crystal of GaAs with beryllium doping of 10^17 per cm³, thermally annealed at 550 °C following 650 °C growth at anion share 0.4 under hydrogen at 10^−1 bar by VASP (PBEsol with hybrid band edges) (remark: an upper limit) -> log₁₀ of the charge carried by compensating defects in e per cm³ 12
SnSe, doped with 10^15 cm⁻³ Ag, grown at 300 °C with anion share 1 by VASP (PBEsol) (remark: an upper limit) -> log₁₀ of the charge carried by compensating defects in e per cm³ 12
WSe2, doped with 10^19.8 cm⁻³ Nb, grown at 600 °C with anion share 0.1 by our DFT code (r²SCAN) (remark: an upper limit) -> log₁₀ of the charge carried by compensating defects in e per cm³ 12
1600 °C-grown diamond (C) B-doped to 10^20.27 cm⁻³ by HSE06 (33% exact exchange in cubic BN) defect energies in mass action (remark: an upper limit) -> log₁₀ of the charge carried by compensating defects in e per cm³ 12
beryllium-doped BAs containing 10 mol% BP, with a dopant concentration of 10^18.75 cm⁻³, after growth in 10^−3 bar of hydrogen at 900 °C and anion share 0.25 followed by annealing at 575 °C by HSE (25% exact exchange, 33% in cubic BN) defect energies in mass action (remark: an upper limit) -> log₁₀ of the charge carried by compensating defects in e per cm³ 12
ZnTe (dopant: P, doping density: 10^20.2/cm³, growth: 400 °C at anion share 0.3) by VASP (PBEsol) (remark: an upper limit) -> log₁₀ of the charge carried by compensating defects in e per cm³ 12
SnSe (dopant: Na, doping density: 10^18.64/cm³, growth: 200 °C at anion share 1) by our DFT code (r²SCAN) (remark: an upper limit) -> log₁₀ of the charge carried by compensating defects in e per cm³ 12
WS2:Nb (20% MoS2, [Nb] = 10^20.6 cm⁻³, growth temperature 700 °C, anion share 1) by our DFT code (r²SCAN) (remark: an upper limit) -> log₁₀ of the charge carried by compensating defects in e per cm³ 12
crystal of CuAlO2 with magnesium doping of 10^20.53 per cm³, thermally annealed at 410 °C following 410 °C growth at anion share 0.62 and copper share 1 under hydrogen at 10^−1 bar by our DFT code (r²SCAN) (remark: hydrogen from H2 or its compound with the anion, whichever gives it the lower chemical potential; an upper limit) -> log₁₀ of the charge carried by compensating defects in e per cm³ 12
WS2, doped with 10^19.3 cm⁻³ Ta, grown at 900 °C with anion share 0 by VASP (PBEsol with hybrid band edges) (remark: an upper limit) -> log₁₀ of the charge carried by compensating defects in e per cm³ 12
GeSi alloy (Si fraction: 10%, dopant: Ga, doping level: 10^19.55/cm³, growth temperature: 650 °C) by VASP (PBEsol) (remark: an upper limit) -> log₁₀ of the charge carried by compensating defects in e per cm³ 12
WS2 with 5% MoS2, doped with 10^20.46 cm⁻³ Nb, grown at 900 °C with anion share 0.85 by VASP (PBEsol) (remark: an upper limit) -> log₁₀ of the charge carried by compensating defects in e per cm³ 12
ZnTe:P (10% CdTe, [P] = 10^17.75 cm⁻³, growth temperature 700 °C, anion share 0.2) by our DFT code (r²SCAN) (remark: an upper limit) -> log₁₀ of the charge carried by compensating defects in e per cm³ 12
GaSb, doped with 10^19 cm⁻³ Cd, grown at 525 °C with anion share 0.45 by HSE (33% exact exchange) defect energies in mass action (remark: an upper limit) -> log₁₀ of the charge carried by compensating defects in e per cm³ 12
10^20.15 cm⁻³ Ga-doped germanium grown at a temperature of 750 °C by HSE (25% exact exchange in Si, 33% in Ge) defect energies in mass action (remark: an upper limit) -> log₁₀ of the charge carried by compensating defects in e per cm³ 12
10^17 cm⁻³ Ga-doped silicon grown at a temperature of 1200 °C by VASP (PBEsol with hybrid band edges) -> log₁₀ of the charge carried by compensating defects in e per cm³ 12.98
AlSb with 50% GaSb, doped with 10^17.6 cm⁻³ Zn, grown at 500 °C with anion share 0.27 by HSE (33% exact exchange) defect energies with PBEsol corrections in mass action (remark: an upper limit) -> log₁₀ of the charge carried by compensating defects in e per cm³ 12
Cu2O (dopant: Na, doping density: 10^17.1/cm³, growth: 900 °C at anion share 0.62) by HSE06 defect energies in mass-action equilibrium -> log₁₀ of the charge carried by compensating defects in e per cm³ 14.07
GaAs (dopant: Zn, doping density: 10^18.24/cm³, growth: 420 °C at anion share 0.6) by HSE (33% exact exchange) defect energies in mass action (remark: an upper limit) -> log₁₀ of the charge carried by compensating defects in e per cm³ 12
niobium-doped WS2 containing 25 mol% MoS2, with a dopant concentration of 10^20.62 cm⁻³, after growth in 10^−4 bar of hydrogen at 800 °C and anion share 1 followed by annealing at 675 °C by our DFT code (r²SCAN) (remark: hydrogen from H2 or its compound with the anion, whichever gives it the lower chemical potential; an upper limit) -> log₁₀ of the charge carried by compensating defects in e per cm³ 12
aluminum-doped 4H-SiC with a doping concentration of 10^18.3 cm⁻³, grown at 1350 °C, an anion share of 1 and a hydrogen pressure of 10^−1 bar by our DFT code (r²SCAN) (remark: hydrogen from H2 or its compound with the anion, whichever gives it the lower chemical potential; an upper limit) -> log₁₀ of the charge carried by compensating defects in e per cm³ 12
MoSe2, doped with 10^20.6 cm⁻³ Nb, grown at 1100 °C with anion share 0.8 by HSE06 defect energies with mass action (remark: an upper limit) -> log₁₀ of the charge carried by compensating defects in e per cm³ 12
GaSb:Be (43% GaAs, [Be] = 10^19.18 cm⁻³, growth temperature 400 °C, anion share 0.65) by our DFT code (r²SCAN) (remark: an upper limit) -> log₁₀ of the charge carried by compensating defects in e per cm³ 12
MoS2 (dopant: Nb, doping density: 10^19/cm³, growth: 700 °C at anion share 0.7) by HSE06 defect energies in mass action (remark: an upper limit) -> log₁₀ of the charge carried by compensating defects in e per cm³ 12
GaP, doped with 10^15.6 cm⁻³ Be, grown at 900 °C with anion share 0 by VASP (PBEsol with hybrid band edges) (remark: an upper limit) -> log₁₀ of the charge carried by compensating defects in e per cm³ 12
10^19.5 cm⁻³ Mg-doped CuGaO2 from growth at 800 °C, Cu share 1 and anion share 0.5 by HSE06 defect energies in mass-action equilibrium -> log₁₀ of the charge carried by compensating defects in e per cm³ 12.11
beryllium-doped GaSb containing 40 mol% AlSb, with a dopant concentration of 10^18.2 cm⁻³, after growth in 10^−3 bar of hydrogen at 400 °C and anion share 0.85 followed by annealing at 350 °C by our DFT code (r²SCAN) (remark: an upper limit) -> log₁₀ of the charge carried by compensating defects in e per cm³ 12
beryllium-doped GaAs containing 50 mol% GaP, with a dopant concentration of 10^18.5 cm⁻³, after growth in 10^−3.5 bar of hydrogen at 480 °C and anion share 0.6 followed by annealing at 350 °C by our DFT code (r²SCAN) (remark: an upper limit) -> log₁₀ of the charge carried by compensating defects in e per cm³ 12
zinc-doped GaAs containing 50 mol% GaP, with a dopant concentration of 10^17.45 cm⁻³, after growth in 10^−1 bar of hydrogen at 550 °C and anion share 0.45 followed by annealing at 550 °C by HSE (33% exact exchange) defect energies in mass action (remark: an upper limit) -> log₁₀ of the charge carried by compensating defects in e per cm³ 12
10^20.2 cm⁻³ Al-doped germanium grown at a temperature of 690 °C by HSE (25% exact exchange in Si, 33% in Ge) defect energies with mass action (remark: an upper limit) -> log₁₀ of the charge carried by compensating defects in e per cm³ 12
GaAs, doped with 10^17.6 cm⁻³ Zn, grown at 1000 °C with anion share 0.3 and 10^−2 bar of hydrogen, annealed at 500 °C by our DFT code (r²SCAN) (remark: an upper limit) -> log₁₀ of the charge carried by compensating defects in e per cm³ 12
WSe2:Nb (10% MoSe2, [Nb] = 10^20.6 cm⁻³, growth temperature 1100 °C, anion share 0.6) by VASP (PBEsol with hybrid band edges) (remark: an upper limit) -> log₁₀ of the charge carried by compensating defects in e per cm³ 12